Calculated properties

a film of hexagonal Mg(0001) on orthorhombic Hf3AlN(001) was studied in r2SCAN+rVV10, where its ideal work of separation (W_sep) equals 2.31 J/m², its shortest interatomic distance across the interface equals 2.84 Å and its V_CPD equals -0.101 eV.
a film of cubic Na2Se(110) on cubic Ge(110), lattice match 2 was studied in r2SCAN+rVV10, where its ideal work of separation (W_sep) equals 0.772 J/m², its shortest interatomic distance across the interface equals 2.50 Å and its interfacial dipole shift equals -1.51 eV.
Within r2SCAN+rVV10, I4/mmm Ba4As2O(001) on Pmc21 AlInN2(110) [wurtzite (10-10)], fit 3 is found to have an ideal work of separation (W_sep) of 1.81 J/m², a shortest interatomic distance across the interface of 2.50 Å and an interfacial dipole shift of -1.42 eV.
a film of perovskite GdGaO3(100) on cubic NaBr(110) was studied in r2SCAN+rVV10, where its ideal work of separation (W_sep) equals 0.645 J/m², its shortest interatomic distance across the interface equals 2.39 Å and its interfacial dipole shift equals -0.319 eV.
Au(001) in contact with rock salt-structured VN(001) was studied in r2SCAN+rVV10, where its separation work equals 1.54 J/m², its Wad (capped at 2γ_metal) equals 1.54 J/m², its equilibrium wetting angle θeq equals 84.1 deg and its interfacial distance equals 2.47 Å.
P63/mmc MgMoN2(10-12) on C2/m Ga2O3(100) was studied in r2SCAN+rVV10, where its ideal work of separation (W_sep) equals 1.28 J/m², its shortest interatomic distance across the interface equals 1.94 Å and its interfacial dipole shift equals 0.307 eV.
Within r2SCAN+rVV10, a film of monoclinic HfO2(11-1) on tetragonal SnO2(110) is found to have an ideal work of separation (W_sep) of 2.37 J/m², a shortest interatomic distance across the interface of 2.04 Å and an interfacial dipole shift of -0.729 eV.
a film of orthorhombic Ca2Ge(001) on trigonal SrMg2As2(10-11) was studied in r2SCAN+rVV10, where its ideal work of separation (W_sep) equals 0.930 J/m², its shortest interatomic distance across the interface equals 2.65 Å and its interfacial dipole shift equals 0.00806 eV.
Within r2SCAN+rVV10, a film of cubic NiAl(110) on cubic PdCu3(110) is found to have an ideal work of separation (W_sep) of 3.37 J/m², a shortest interatomic distance across the interface of 2.41 Å and a V_CPD of 0.523 eV.
a film of cubic YSb(100) on tetragonal CuAl2(211) was studied in r2SCAN+rVV10, where its ideal work of separation (W_sep) equals 1.25 J/m², its shortest interatomic distance across the interface equals 2.59 Å and its V_CPD equals -0.184 eV.
a film of hexagonal Cr2AlC(0001) on orthorhombic Si2CN4(100) was studied in r2SCAN+rVV10 (remark: this method failed a lab check: work of separation), where its ideal work of separation (W_sep) equals 2.54 J/m².
Within r2SCAN+rVV10, a film of cubic Fe(110) on chalcopyrite CuAlTe2(110) (remark: this method failed a lab check: work of separation) is found to have an ideal work of separation (W_sep) of 2.00 J/m².
a film of tetragonal PaAs2(001) on tetragonal FePd(001) was studied in r2SCAN+rVV10, where its ideal work of separation (W_sep) equals 3.43 J/m², its shortest interatomic distance across the interface equals 2.50 Å and its V_CPD equals 0.0608 eV.
a film of tetragonal RbAlF4(100) on hexagonal MoTe2(0001) was studied in r2SCAN+rVV10, where its ideal work of separation (W_sep) equals 0.242 J/m², its shortest interatomic distance across the interface equals 3.31 Å and its interfacial dipole shift equals -0.277 eV.
a film of cubic Si(100) on rhombohedral Ba3As2O8(01-12), lattice match 2 was studied in r2SCAN+rVV10, where its ideal work of separation (W_sep) equals 0.920 J/m², its shortest interatomic distance across the interface equals 1.76 Å and its interfacial dipole shift equals 2.54 eV.
Within r2SCAN+rVV10, a film of tetragonal Sn(101) on cubic PdCu3(110) is found to have an ideal work of separation (W_sep) of 2.66 J/m², a shortest interatomic distance across the interface of 2.59 Å and a V_CPD of 0.0363 eV.
P63/mmc Pm(0001) on Pnma TiSi(001) was studied in r2SCAN+rVV10, where its ideal work of separation (W_sep) equals 2.98 J/m², its shortest interatomic distance across the interface equals 2.92 Å and its V_CPD equals -0.643 eV.
a film of tetragonal Sr2ZnN2(001) on hexagonal MoS2(0001) was studied in r2SCAN+rVV10, where its ideal work of separation (W_sep) equals 0.725 J/m², its shortest interatomic distance across the interface equals 3.18 Å and its interfacial dipole shift equals -2.91 eV.
Within r2SCAN+rVV10, a film of tetragonal CaHCl(001) on hexagonal MoS2(0001) is found to have an ideal work of separation (W_sep) of 0.237 J/m², a shortest interatomic distance across the interface of 3.44 Å and an interfacial dipole shift of 0.0340 eV.
a film of PbFCl-type CaHBr(001) on rock-salt MgO(100) was studied in r2SCAN+rVV10, where its ideal work of separation (W_sep) equals 0.258 J/m², its shortest interatomic distance across the interface equals 3.22 Å and its interfacial dipole shift equals -0.129 eV.
Within r2SCAN+rVV10, Pmc21 AlInN2(110) [wurtzite (10-10)] on Fm-3m Li2O(111), fit 2 is found to have an ideal work of separation (W_sep) of 1.78 J/m², a shortest interatomic distance across the interface of 1.82 Å and an interfacial dipole shift of 2.58 eV.
Within r2SCAN+rVV10, a film of fcc Pd(111) on cubic Fe(110) is found to have an ideal work of separation (W_sep) of 5.02 J/m², a shortest interatomic distance across the interface of 2.34 Å and a V_CPD of 0.232 eV.
Pm-3m BaMoO3(100) on P21/c HfO2(111) was studied in r2SCAN+rVV10 (remark: this method failed a lab check: work of separation), where its ideal work of separation (W_sep) equals 1.29 J/m².
a film of orthorhombic SrRuO3(010) on L12 VRh3(100) was studied in r2SCAN+rVV10, where its ideal work of separation (W_sep) equals 4.76 J/m², its shortest interatomic distance across the interface equals 1.82 Å and its V_CPD equals 0.0458 eV.